Calculated properties

Crystal  Space group  Functional  Remark  Energy of mixing ΔE_mix (reference states: YS and YP, both in space group Fm-3m) [meV/atom]
Y4PS3  #221  DFT (LDA)  doubtful  -40.86